{"compound": "AlWO5", "space_group": "P21", "method": "r2SCAN+rVV10", "calculated direct band gap [eV]": 0.13}
{"compound": "Ba2Sb2Te5", "space_group": "P212121", "system": "no spin", "method": "HSEsol", "calculated direct band gap [eV]": 1.31, "ρ [g/cm3]": 6.03}
{"compound": "B6P", "space_group": "R-3m", "method": "DFT-HSE06", "calculated direct band gap [eV]": 3.49}
{"compound": "Na2OsF7", "space_group": "P-1", "method": "r2SCAN+rVV10", "calculated direct band gap [eV]": 1.03}
{"compound": "CH2ClF", "space_group": "P21", "method": "DFT-HSE06", "calculated direct band gap [eV]": 7.74}
{"compound": "NbAsS5", "space_group": "P-1", "method": "r2SCAN+rVV10", "calculated direct band gap [eV]": 0.34}
{"compound": "Ba2MgIrO6", "space_group": "R-3m", "method": "DFT-HSE06", "calculated direct band gap [eV]": 1.96, "ρ [g/cm3]": 7.14, "E_compound − E_competing phases [meV/atom]": 25}
{"compound": "InSiS", "space_group": "P-3m1", "method": "r2SCAN+rVV10", "calculated direct band gap [eV]": 1.27}
{"compound": "RbTlGe2Te3", "space_group": "C2", "method": "DFT-HSE06", "calculated direct band gap [eV]": 1.67, "calculated E_g^SOC [eV]": 1.26}
{"compound": "CaCu2O2", "space_group": "I41/amd", "method": "DFT-HSE06", "calculated direct band gap [eV]": 2.75}
{"compound": "K9SrMo5TcO24", "space_group": "P1", "method": "DFT-HSE06", "calculated direct band gap [eV]": 4.11, "ρ [g/cm3]": 2.85, "E_compound − E_competing phases [meV/atom]": 12}
{"compound": "Na2Zn2O3", "space_group": "P41212", "method": "DFT-HSE06", "calculated direct band gap [eV]": 2.96}
{"compound": "Rb3ZnSbSe", "space_group": "R3m", "method": "DFT-HSE06", "calculated direct band gap [eV]": 1.73, "calculated E_g^SOC [eV]": 1.34}
{"compound": "BiTi2O5", "space_group": "C2/m", "method": "r2SCAN+U+rVV10", "calculated direct band gap [eV]": 1.24}
{"compound": "Cs4ON10", "space_group": "C2", "method": "DFT-HSE06", "calculated direct band gap [eV]": 2.11, "calculated E_g^SOC [eV]": 2.11}
{"compound": "FrRbPa2Te6", "space_group": "Fm-3m", "method": "DFT-HSE06", "calculated direct band gap [eV]": 0.83}
{"compound": "MgTe", "space_group": "P42/mmc", "method": "r2SCAN+rVV10", "calculated direct band gap [eV]": 0.58, "measured": "MgTe (zincblende, F-43m): band gap 3.4 eV (direct, low temperature)"}
{"compound": "GeIrO4", "space_group": "P21/c", "method": "DFT-HSE06", "calculated direct band gap [eV]": 1.61, "ρ [g/cm3]": 9.16}
{"compound": "NaAl(CO3)2", "space_group": "R-3", "method": "DFT-HSE06", "calculated direct band gap [eV]": 7.52, "ρ [g/cm3]": 2.86, "E_compound − E_competing phases [meV/atom]": -69}
{"compound": "SrYGaTe4", "space_group": "P21/m", "method": "DFT-r2SCAN", "calculated direct band gap [eV]": 1.44}
{"compound": "MgSe", "space_group": "P4/nmm", "system": "spin-unpolarized", "method": "DFT-r2SCAN", "calculated direct band gap [eV]": 2.81, "measured": "MgSe (zinc blende, F-43m): band gap 4.05 eV (300 K)"}
{"compound": "SiS2", "space_group": "P42/nmc", "method": "DFT-HSE06", "calculated direct band gap [eV]": 2.92}
{"compound": "MoSiC2", "space_group": "P63mc", "method": "DFT-HSE06", "calculated direct band gap [eV]": 0.98}
{"compound": "SbS2F6", "space_group": "P-1", "method": "DFT-HSE06", "calculated direct band gap [eV]": 3.26}
{"compound": "CaAgCuCl4", "space_group": "P4122", "method": "DFT-r2SCAN", "calculated direct band gap [eV]": 2.01}
{"compound": "ZnBeO2", "space_group": "P42/mmc", "method": "r2SCAN+rVV10", "calculated direct band gap [eV]": 2.03}
{"compound": "CO2", "space_group": "Ima2", "method": "DFT-HSE06", "calculated direct band gap [eV]": 6.16}
{"compound": "ThVO4", "space_group": "I41/amd", "method": "r2SCANh", "calculated direct band gap [eV]": 1.75, "ρ [g/cm3]": 6.61, "E_compound − E_competing phases [meV/atom]": 28}
{"compound": "CuVO2", "space_group": "C2/m", "method": "r2SCAN+U", "calculated direct band gap [eV]": 1.18}
{"compound": "CuAlSn2P4", "space_group": "I-42m", "method": "r2SCAN+rVV10", "calculated direct band gap [eV]": 0.83}
{"compound": "Mn2SnSiO6", "space_group": "P-1", "method": "r2SCAN+U+rVV10", "calculated direct band gap [eV]": 2.15}
{"compound": "Sc2MoO5", "space_group": "P21/c", "method": "DFT-HSE06", "calculated direct band gap [eV]": 0.53, "ρ [g/cm3]": 4.91}